Simulation summary

| Formula | System | Theory | Remark | Isotropic hf interaction constant a of ⁶⁹Ga [MHz] | b(⁶⁹Ga) (axial hf term, A∥ = a + 2b) [MHz] |
|---|---|---|---|---|---|
| GaN | Ga-site Ca, charge 0, spin 1/2, about Cs symmetry, nucleus: Ga with 4 N at 1.93 to 1.96 Å, 1.96 Å from the atom with the most spin, mean of 2 alike | DD-PBE0 on HSE06 geometries | the isotropic part lacks core polarization | -92.4 | 1.78 |
| beta-Ga₂O₃ | complex of Ga-site Al and Ga-site Ti, charge 0, spin 1/2, on the Ga site with 6 O at a mean 2.00 Å and the Ga site with 6 O at a mean 2.00 Å, about C1 symmetry, nucleus: Ga with 4 O at 1.82 to 1.86 Å, 3.33 Å from the atom with the most spin | HSE06 | rough, as it's sensitive to the k-mesh; the isotropic part lacks core polarization | 40.8 | 1.31 |
| GaAs | complex of Ga-site B and the Ga vacancy, charge -2, spin 1/2, about Cs symmetry, nucleus: Ga with 4 As at 2.45 to 2.49 Å, 6.1 Å from the atom with the most spin, mean of 2 alike | PBEsol on HSE06 geometries | the isotropic part lacks core polarization | 42.3 | 5.70 |
| GaP | P antisite on the Ga site, charge -1, spin 1/2, about C3v symmetry, nucleus: Ga with 4 P at 2.35 to 2.37 Å, 3.11 Å from the atom with the most spin, mean of 3 alike | PBEsol on HSE06 geometries | the isotropic part lacks core polarization | -12.3 | -0.89 |